First-principles data

Q: What does HSE06 give for 1:2 ordered perovskite barium calcium tantalate?
A: The calculated band gap is 4.8 eV.

Q: What does HSE03 give for Zr2Co in I4/mcm?
A: The N(E) within ~0.2 eV of EF is 0.807 states/eV per atom.

Q: What does optB88-vdW give for CrB-type vanadium monoboride?
A: The N(E) within ~0.2 eV of EF is 0.316 states/eV per atom and the Fermi velocity averaged over the Fermi surface is 3.888 10⁵ m/s.

Q: What does r2SCAN give for SrAgIn2Ge in I4mm?
A: The mean atomic volume is 25 Å^3/atom.

Task: estimate the MACE-MPA-0 (machine-learned potential) result for CaZn3SeTe3 in R3m (-0.8% biaxial strain in the (0001) plane).
Answer: mean atomic volume 31 Å^3/atom

Task: estimate the r2SCAN result for BeCuGaSe3 in Cm.
Answer: formation energy from the elements -0.7 eV/atom

Task: estimate the evGW0@r2SCAN result for Cd3S2Se in Cmc21.
Answer: calculated band gap 2.2 eV

Task: estimate the PBEsol result for K2NaLiZn2Te4 in C222.
Answer: mean atomic volume 29 Å^3/atom